First-principles data

| Crystal | Space group | System | Theory | Result |
|---|---|---|---|---|
| ZrRh4Zn2Al | P4/mmm, No. 123 | - | r2SCAN | mean atoms-in-molecules (AIM) charge on Zr 1.72 e; mean atoms-in-molecules (AIM) charge on Rh -1.09 e; mean atoms-in-molecules (AIM) charge on Zn 0.34 e; mean atoms-in-molecules (AIM) charge on Al 1.95 e |
| Ag4ZrF10 | I4/m | - | r2SCAN | compression modulus 87 GPa |
| Ca4Bi2Sb | I-42d, No. 122 | - | r2SCAN+rVV10 | 5p orbital population per Sb atom (occupied states) 4.8; Sb 5p-band center vs. EF (occupied states) -1.40 eV |
| BaIn2P2 | P2_1/m, No. 11 | - | r2SCAN+rVV10 | DOS-weighted average of E − E_VBM over occupied P 3p states -2.62 eV |
| BaGaAl | P-6m2, No. 187 | - | r2SCAN | minimum gallium–aluminum bond distance d_min 2.59 Å; minimum barium–gallium bond distance d_min 3.65 Å |
| Ba2AuGa3 | Fmmm, No. 69 | - | r2SCAN | intensity reflection coefficient at 450 nm 36 %; intensity reflection coefficient at 550 nm 50 %; intensity reflection coefficient at 633 nm 56 %; intensity reflection coefficient at 650 nm 56 % |
| LaPd6Sb3 | P1, No. 1 | - | r2SCAN | electronic density of states N(EF) with SO coupling 0.45 per eV per atom |
| Y3Ni2Ga4 | C2/m, No. 12 | - | r2SCAN | ε′(633 nm) -3.8; imaginary permittivity ε″ at 633 nm 15 |
| Gd2MnSbO7 | Imma | - | r2SCAN+U | electron effective mass 1.10 mₑ |
| AcIn2PuTe4 | P2/m, No. 10 | - | r2SCAN+rVV10 | me*[010] 5.1 mₑ; electron effective mass along a direction 14° from [101] 21 mₑ; electron effective mass along a direction 11° from [10−1] 49 mₑ |
| Na3Sb3O6(AsO4)2 | P2_1/c, No. 14 | recoil-free γ-ray resonance absorption by antimony-121 | r2SCAN | average Mössbauer isomer shift (IS) referenced to InSb 8.67 mm/s |
| Ba2Zn4Ge3Bi | P-4m2, No. 115 | - | r2SCAN | CIELAB lightness L* 77; CIE 1976 a* coordinate 0.00; b* value -5; metric chroma C*ab 5 |
| C38H8F20Mo2N2O8 | P-1, No. 2 | - | HSE06 | computed energy band gap 1.9 eV |
| Tl3Ce3VSe8 | R-3m, No. 166 | - | r2SCAN+rVV10 | abs(m_spin) on Ce (SOC) 0.69 Bohr magnetons; abs(m_spin) on V (SOC) 1.97 Bohr magnetons; net spin moment with SOC 3.97 μB per formula unit |
| ZnGaAl2 | P4/mmm, No. 123 | - | r2SCAN | Zn 3d projected DOS at the Fermi level (states/eV per Zn atom) 0.016; Ga 4s projected DOS at the Fermi level (states/eV per Ga atom) 0.093; Ga 4p projected DOS at the Fermi level (states/eV per Ga atom) 0.23; Al 3p projected DOS at the Fermi level (states/eV per Al atom) 0.24 |
| Sc3Cu2Ga2 | Immm | - | r2SCAN | net magnetization 0.1 μB/atom |